First-principles data

We ran HSE06, with r2SCAN's spin-orbit correction on SrAl₂C₂ (No. 164) (wavelength: 405, thickness: 400, diameter: 20, bias: 0.8, gap: HSE06, bands: semilocal) and found that its computed band gap energy E_g of the photodiode material is 1.12 eV. We ran HSE06, with r2SCAN's spin-orbit correction on ordered CdSe₀.₂₅S₀.₇₅ (No. 31) and found that its computed band gap energy E_g of the photodiode material is 2.00 eV.